reaction Ir(EtCp)(cod)* + O* → Ir(EtCp)* + cyclo[CH(O)CH2CH2CHCHCH2CH2CH]* on Ir(111), cod: 1,5-cyclooctadiene by rev-vdW-DF2 (remark: this method puts whole depositions too far uphill) → reaction energy (each species adsorbed separately) -1.91 eV
titanium monosilicide (Pnma), titanium vacancy (V_Ti) by RPBE + defect scattering theory (remark: not checked against measurements; only the initial slope, as a whole at.% may add far less) → residual resistivity in the dilute limit (averaged over directions) 109 μΩ cm per at.%
scandium trialuminide (Pm3̄m), freestanding 1.88-nm-thick (110)-oriented thin film, 13 atomic planes, both outermost planes Al, [001] transport at 300 K by PBEsol on rescaled r2SCAN geometries (remark: not checked against measurements) → ballistic conductance per width 12.3 G₀/nm, ballistic conductance per cross-sectional area 0.509 ×10¹⁵ S/m², ratio to the bulk's ballistic conductance per area 0.870, ratio to the bulk's conductivity (at the same constant relaxation time) 0.586
CuAu-type In₀.₅Ga₀.₅As, Siᵢ migration, an ordered alloy, path: the lowest for long-range travel within one plane, charge +2 by hybrid DFT (HSE06) (remark: a rival form or path lies close; not checked against measurements) → lowest principal value of the saddle's elastic dipole less the ground state's orientation average (positive if it expands the crystal) -3.7 eV, middle principal value of the saddle's elastic dipole less the ground state's orientation average (positive if it expands the crystal) -1.6 eV, highest principal value of the saddle's elastic dipole less the ground state's orientation average (positive if it expands the crystal) 12.1 eV